Computed values

Ni3Cu in Pmm2 by r2SCAN meta-GGA -> product of resistivity and electron mean free path along the least favourable axis 8.46 ×10⁻¹⁶ Ω m², current spin polarization 52 %
WCoB in Pnma, orthorhombic by r2SCAN meta-GGA -> heat of formation -0.37 eV atom⁻¹
Ru2Pt3 in R-3m, rhombohedral by r2SCAN meta-GGA -> Ru 4d projected DOS at the Fermi level (states/eV per Ru atom) 0.95, Pt 5d projected DOS at the Fermi level (states/eV per Pt atom) 0.93
Mg5Ag6Au in Immm, orthorhombic by r2SCAN meta-GGA -> width of the hyperbolic frequency range 0.00 eV, average interband ε₂ between 800 and 2500 nm 26
V3AsN in Cmcm, orthorhombic by r2SCAN meta-GGA -> average interband ε₂ between 800 and 2500 nm 42
MgPdIn4 in I4/mcm, tetragonal by r2SCAN meta-GGA -> λ at the reflectance dip 700 nm, reflectance R(λ_dip) 69 %
La2Pt2Si in Immm by r2SCAN meta-GGA -> absorptive part of the interband relative permittivity at 0.5 eV 53, absorptive part of the interband relative permittivity at 0.75 eV 33, absorptive part of the interband relative permittivity at 1 eV 25, absorptive part of the interband relative permittivity at 1.25 eV 28, absorptive part of the interband relative permittivity at 1.5 eV 25, absorptive part of the interband relative permittivity at 2 eV 20
PaRuIn in C2/m, monoclinic by r2SCAN meta-GGA -> Fermi-level density of states 0.60 per eV per atom